Simulation summary

formula, symmetry, case, theory, remark, result
C-type La2O3, -, "P at an interstitial site, under the most favourable growth conditions for the dopant, Δμ_P = -0.62 eV relative to the elemental phase", r2SCAN with HSE06 band edges, a lower state may be missing; not checked against measurements, energy of formation for net charge +3 with the electron chemical potential at the VBM -6.34 eV; energy of formation for net charge +2 with the electron chemical potential at the VBM -2.63 eV; energy of formation for net charge +1 with the electron chemical potential at the VBM -0.12 eV; energy of formation for net charge 0 with the electron chemical potential at the VBM 3.48 eV; energy of formation for net charge -1 with the electron chemical potential at the VBM 6.35 eV; energy of formation for net charge -2 with the electron chemical potential at the VBM 10.24 eV
amorphous InGaZnO_x (In/Ga/Zn molar ratio 1/4/1), -, "O atom (bonded to 2 Ga and 1 Zn; 2.16 Å from the defect) at interstitial H (charge -1; as a hydroxyl; nearest metals Ga at 2.5 Å, Ga at 2.7 Å, In at 2.7 Å, In at 2.7 Å and Zn at 2.8 Å)", r²SCAN, "not checked against measurements; a learned potential made the glass; metals trap two of the electrons, and in HSE06 such forms are almost never as stable as charge +1; includes a lasting rearrangement of the glass; without the cell's charged background, about 0.2 eV higher per unit of positive charge; with the core hole its sign may differ", "initial-state O 1s core-level binding energy shift relative to the O average in the defect-free film 0.06 eV; ΔE_B(O 1s, initial state) with respect to the same site in the defect-free cell 0.11 eV"
Mo2N, I41/amd, "free-standing 1.12 nm thick (101) film, 18 atomic layers, both faces Mo-terminated and cut 0.94 Å above the next Mo/N layer", r²SCAN, -, geometry-optimised interlayer separation (layers 1 and 2 from the top) 0.736 angstrom; optimized spacing between atomic layers 2 and 3 counted from the top surface (negative since the layers have crossed) -0.144 angstrom; geometry-optimised interlayer separation (layers 3 and 4 from the top) 1.031 angstrom
hydroxyl-terminated monoclinic HfO2(-111) with 2.3 terminal and 2.3 bridged OH per nm², -, "band of the Ru-C stretch of CH bonded to two C and Ru (mixed with the antisymmetric Hf-O stretch of O bonded to three Hf and Ru; symmetric Hf-O stretch of O bonded to two Hf and Ru; one mode per cell) at the reacting site after the step O-H* + RuCp2 → O-Ru(C5H5)* + CpH, 1.3 nm² per periodic cell", PBEsol, "such values missed their lab check in r2SCAN+rVV10; the product may have lower forms; less sure, as it couples to atoms that were held", harmonic normal-mode frequency 441 cm-1